Simulation summary

- Y2Co12P7 (P-6, no. 174), Se at the P position (Se_{P}) (site 1 of 3), 1 in 14: PBEsol+DMFT largest screened d-shell local moment in the paramagnetic phase 0.382 μ_B, max. instantaneous d moment 1.455 μ_B
- ScPt5Zn4(110) slab (P4/mmm, no. 123), 6.1 Å film: PBEsol (remark: doubtful) mean density of states in a window of roughly ±0.2 eV centred on EF 0.387 states/eV per atom
- Ca2Ir2Ga(100) slab (Immm, no. 71), 4.0 Å film: PBEsol work function Φ 3.4 eV
- BaMn2Bi2(101) slab (I4/mmm, no. 139), 8.6 Å film: HSE06 (remark: not the ground state) calculated bandgap energy 0.0 eV
- Mn3Fe2Co(010) slab (Cmm2, no. 35), 3.9 Å film: PBEsol (remark: doubtful) work function Φ 5.0 eV
- Na2SnF6 (P-31m, no. 162): r2SCAN lattice constant a 5.430 angstrom, length of lattice vector c 4.741 angstrom
- Cs2CaCl4 (I4/mmm, no. 139): M06-2X calculated bandgap energy 8.2 eV
- BaSrZn2SiSn(11-20) slab (P3m1, no. 156), 8.9 Å film: HSE06 (remark: doubtful: this k-mesh is coarse for a metal) valence band maximum below the vacuum level 3.5 eV
- MgAgF4 (P2_1/c, no. 14), neutral O interstitial (O_{i}), 24-atom cell, from the pure elements: PBEsol formation enthalpy 2.1 eV
- Mg3Ag2Ga4Al2 (P-3m1), (0001) surface, 12.2 Å film: LDA work function Φ 4.2 eV
- CuMoO4-III (P-1, no. 2), Al at the Cu position (Al_{Cu}), 1 in 4: HSE06 (remark: not the ground state; doubtful: it includes the strain energy of another functional's geometry) energy of substitution -4.7 eV
- Fe2Pt2PdNi2 (C2/m), (001) surface, 11.7 Å film: r2SCAN surface energy σ 2.1 J/m2
- Co4Hf2Si3Ge (Amm2, no. 38): r2SCAN formation energy per atom -0.6 eV atom⁻¹
- Cu2CrSe4 (P-42m, no. 111): HSE12 calculated bandgap energy 1.1 eV
- MgTi(101) slab (P4/nmm, no. 129), 16.4 Å film: EAM (force field) surface energy σ 0.9 J/m2
- YScAu2Ge2 (P3m1, no. 156): PBEsol c33 145.9 GPa, c44 60.16 GPa, Poisson's ratio νH in the Hill approximation 0.292, polycrystalline longitudinal elastic wave velocity vl 4.309 km s⁻¹, polycrystalline shear wave velocity 2.335 km s⁻¹, θD from elastic constants 289.5 K
- NbSe2 (P6_3/mmc, no. 194): HSE06+D3(BJ) mean density of states in a window of roughly ±0.4 eV centred on EF 0.529 states/eV per atom
- FeBiO4 (I4_1md, no. 109): SevenNet-0 (machine-learned potential) c44 45.97 GPa, Poisson's ratio νH in the Hill approximation 0.324, polycrystalline longitudinal elastic wave velocity vl 5.236 km s⁻¹, polycrystalline shear wave velocity 2.672 km s⁻¹, θD from elastic constants 381.9 K
- YAu8Al4 (P-1, no. 2), neutral missing Al atom (v_{Al}), 26-atom cell, from the pure elements: PBEsol formation enthalpy 1.3 eV
- Ba2EuReO6(110) slab (Fm-3m, no. 225), 6.0 Å film: PBEsol (remark: not the ground state) surface energy σ 0.9 J/m2
- Au6AgIn2, thin (100)-oriented layer, about 9 Å thick: PBEsol lattice constant a 4.051 angstrom, cell length b 8.877 angstrom, nearest-neighbor distance averaged over all atoms 2.800 angstrom, thickness between the outermost atoms 7.612 angstrom
- ScZr4Co5(101) slab (P4/mmm, no. 123), 9.2 Å film: HSE06 total magnetic moment per atom 0.5 μ_B/atom
- VMoO5 (P4/n, no. 85), Na at the Mo position (Na_{Mo}), 1 in 4: PBEsol spin polarisation near the Fermi level -26.29 %, maximum spin magnetic moment on a single atom 0.108 μ_B
- Sn3Ge4Si5 (Pm, no. 6): r2SCAN lattice constant a 7.111 angstrom, cell length b 4.101 angstrom, length of lattice vector c 10.05 angstrom
- LiZn3Sc8Ni4 (I4/mmm, no. 139): PET-OMat-S (machine-learned potential) incompressibility 76 GPa
- CaC4O4(110) slab (I4_1/amd, no. 141), 7.3 Å film: PBEsol+D3(BJ) (remark: doubtful: it includes the strain energy of another functional's geometry) surface energy σ 0.6 J/m2
- NiAg2Al5 (R3m), Zn substituting for Ag (next to 6 Ag and 6 Al), 1 in 8: PET-MAD-S 1.6 (machine-learned potential) energy of substitution 0.0 eV
- MnSn2O2Cl2 (C2/m, no. 12): HSEsol (remark: not the ground state) hole eff. mass (directional harmonic avg.) 1.216 m₀, maximum spin magnetic moment on a single atom 4.330 μ_B
- Y5Ir4In(110) slab (P4/mmm, no. 123), 9.4 Å film: r2SCAN nearest-neighbor distance averaged over all atoms 2.877 angstrom, slab thickness between the outermost nuclei 7.399 angstrom, minimum distance between any two atoms 2.747 angstrom
- HfTa4Si3(101) slab (I4/mcm, no. 140), 4.5 Å film: r2SCAN+SOC work function Φ 4.1 eV
- IrAlO4 (Cmmm), (100) surface, 6.2 Å film: PBEsol surface energy σ 2.1 J/m2
- Y5Pt2Ag (Fmmm, no. 69): HSE06 mean density of states in a window of roughly ±0.4 eV centred on EF 0.819 states/eV per atom